Simulation summary

PdY2BaSe4 [Cmcm, No. 63] was studied in r2SCAN+rVV10, where its mean electron mass equals 0.76 electron masses.

Within r2SCAN+rVV10, InAgGeTe4 [I-4, No. 82] is found to have a mean electron mass of 0.56 electron masses.

Within r2SCAN+rVV10, AlInMnSe4 [I-4, No. 82] is found to have a mean electron mass of 0.33 electron masses.

K2FeAs2O8 [P-3, No. 147] was studied in r2SCAN+U, where its mean electron mass equals 46.00 electron masses.

Within DFT-r2SCAN, SrRa4H10 [R-3m, No. 166] is found to have a mean electron mass of 0.50 electron masses.

SnAg2BaTe3S [P1, No. 1] was studied in r2SCAN+rVV10, where its mean electron mass equals 0.37 electron masses.

Sr3BrCl5 [C2/m, No. 12] was studied in r2SCAN+rVV10, where its mean electron mass equals 0.46 electron masses.

La2SrSe4 [I-42d, No. 122] was studied in r2SCAN+rVV10, where its mean electron mass equals 0.77 electron masses.

Within r2SCAN+rVV10, AgGaSnTe4 [I-4] is found to have a mean electron mass of 0.42 electron masses.

WCrLaCaO6 [Pc, No. 7] was studied in r2SCAN+U, where its mean electron mass equals 5.30 electron masses.

C20H40CuN6O8 [P-1, No. 2] was studied in r2SCAN+rVV10, where its mean electron mass equals 24.00 electron masses.

Within DFT-r2SCAN, CaBa2O2F2 [I4/mmm, No. 139] is found to have a mean electron mass of 0.52 electron masses.

PBr5 [Pbcm, No. 57] was studied in r2SCAN+rVV10, where its mean electron mass equals 0.99 electron masses.

NaLi2MnCO7P [P-1, No. 2] was studied in r2SCAN+U, where its mean electron mass equals 0.65 electron masses.

Within DFT-r2SCAN, YNaSiO4 [Pnma, No. 62] is found to have a mean electron mass of 0.54 electron masses.

SrGeO2S [Cmcm, No. 63] was studied in DFT-r2SCAN, where its mean electron mass equals 0.43 electron masses.